Calculated properties

tetragonal Ra2MgF6 (space group I4/mmm); rSCAN (remark: doubtful: it includes the strain energy of another functional's geometry); energy of formation: -4.04 eV per atom